Computed values

nitrogen substituting for oxygen in amorphous indium gallium zinc oxide (In:Ga:Zn = 10:1:1), mean over 3 sites with 4 In around the replaced O; HSE06 hybrid DFT (remark: a learned potential made the glass; not checked against measurements, and a related check on crystals missed; the sites that gave a value needn't be typical); ΔE for filling V_O with ½N<sub>2</sub> (q = 0 → -1, E<sub>F</sub> = E<sub>CBM</sub>, negative if favorable): 0.72 eV; ΔE for filling V_O with ½N<sub>2</sub> (q = +2 → -1, E<sub>F</sub> = E<sub>CBM</sub>, negative if favorable): 0.89 eV
an adatom of W on free-standing monolayer 2H-MoS2; r2SCAN+rVV10 (remark: the same atoms are lower as another defect; such values missed their lab check); (0/-) charge transition level above the VBM: 1.73 eV; (0/-) charge transition level below the CBM: 0.04 eV; charge-state transition energy E(0/-1) on the absolute vacuum scale: -4.43 eV
amorphous In-Zn-O with In:Zn = 1:3, Zn atom (bonded to 4 O; 3.95 Å from the defect) at interstitial H (charge +1; as a hydroxyl; nearest metals Zn at 2.4 Å, Zn at 2.5 Å, Zn at 2.6 Å, In at 2.7 Å and Zn at 2.8 Å); HSE06 on r2SCAN geometries (remark: such values missed their lab check; a learned potential made the glass; includes a lasting rearrangement of the glass); ⁶⁷Zn quadrupolar coupling constant C_Q: -13.5 MHz
rock salt Ga0.75Sc0.25N with Al on 33.3% of the cation sites, stress-free, one quasi-random Ga20Al16Sc12N48 cell; r2SCAN+rVV10 (remark: this method missed its lab check); total energy relative to the wurtzite structure: 350.9 meV per formula unit
Mo (space group Im-3m), solute W on the (110) surface, unreconstructed, with the step along [1-11], on the vicinal (5 4 -1) surface with terraces 11.5 Å wide, one W per 8.1 Å of step, with W in place of a top-layer Mo atom in the terrace's middle; r2SCAN+rVV10 on rescaled PBEsol geometries; W site moment, m(W): 0.0 μ_B
one Rh atom on free-standing pristine monolayer 1T-ZrS2; HSE06+rVV10 on r2SCAN+rVV10 geometries (remark: the same calculation in r2SCAN+rVV10 missed its lab check); maximum binding energy over all sites, relative to the free atom (positive = bound): 4.22 eV
diamond cubic elemental silicon (space group Fd-3m, no. 227), interstitial O adjacent to N at a substitutional site, minimum-energy configuration at every charge state; HSE06 hybrid DFT; relaxation volume for q = +1, E<sub>F</sub> at the VBM: -15.6 Å³; trace of the relaxation volume tensor for q = +1, E<sub>F</sub> at the CBM: -18.5 Å³; minimum dE_f/dε over defect orientations for biaxial tensile strain in the (001) plane, q = +1, E<sub>F</sub> at the VBM: 110 meV/%; largest (most positive) strain derivative of the formation energy among defect orientations, (001) biaxial tension, charge state +1, Fermi level at the valence band maximum: 125 meV/%; rate of change of the formation energy with uniaxial-stress tensile strain along [110], q = +1, Fermi energy at the valence band edge, lowest value over orientations: 11 meV/%; strain coefficient of the formation energy (tension positive) for uniaxial loading along [110] with free lateral relaxation, most positive over orientations, charge +1, Fermi level at E<sub>V</sub>: 106 meV/%
glassy Ga<sub>2</sub>O<sub>3</sub>, Ga atom (neighbours O at 1.86, 1.86, 1.89 and 1.90 Å; nearest metal Ga at 2.90 Å; 2.35 Å from the defect) at interstitial H (charge 0; as a hydroxyl; nearest metals Ga at 2.4 Å, Ga at 2.6 Å, Ga at 2.6 Å, Ga at 3.2 Å and Ga at 3.2 Å); HSE06 on r2SCAN geometries (remark: a learned potential made the glass; this form is never the stable one in HSE06); s-like net spin within the atom's PAW radius: 0.003 electrons; p-orbital spin population in the atom's PAW sphere: -0.001 electrons; d-orbital spin population in the atom's PAW sphere: 0.001 electrons
TiN (titanium(III) nitride) (space group Fm-3m, no. 225), Ar hopping between interstitial positions, between jumps Ar replaces a lattice N and forces it out, taken at the rate-limiting saddle for 3D migration, where Ar adjoins 4 N and 4 Ti and host N lies off the regular sites; r2SCAN meta-GGA; Ar Bader charge: -0.22 e; Bader atomic volume of argon: 11.6 Å³
(Gd, Nb) co-doped monoclinic HfO<sub>2</sub> (P21/c) with 3.12% Gd and 3.12% Nb on the cation sites, stress-free, Hf<sub>30</sub>GdNbO<sub>64</sub> SQS supercell, one configuration; DFT-LDA (remark: not checked against measurements); shortest pseudocubic lattice parameter: 5.056 Å; length of the middle pseudocubic axis: 5.150 Å; longest pseudocubic lattice constant: 5.217 Å
zinc blende gallium monoarsenide (space group F-43m, no. 216), As on the Ga site, minimum-energy configuration at every charge state; DD-r2SCAN; (+/0) charge transition level above the VBM: 0.80 eV; pressure coefficient of the (+1/0) charge transition level with respect to the valence band edge: 17 meV/GPa; pressure coefficient of the energy separation from the (+1/0) level up to the CBM: 97 meV/GPa
c-boron monophosphide, Sn on the B site, charge state +1, free-carrier scattering neglected; r2SCAN + T-matrix and Boltzmann transport (remark: this method missed its lab check on dopants that give free carriers); phonon thermal conductivity at room temperature and a defect density of 1 × 10¹⁷ cm⁻³: 465 W m⁻¹ K⁻¹; κ<sub>lat</sub>(300 K) at a defect concentration of 1×10¹⁸ cm⁻³: 425 W m⁻¹ K⁻¹; phonon contribution to the thermal conductivity at room temperature with 1 × 10¹⁹ defects per cm³: 311 W m⁻¹ K⁻¹; κ<sub>ph</sub> (T = 300 K, N<sub>def</sub> = 1 × 10²⁰ cm⁻³): 136 W m⁻¹ K⁻¹; k<sub>L</sub> (300 K, defect conc. 1e21 cm⁻³): 39.0 W m⁻¹ K⁻¹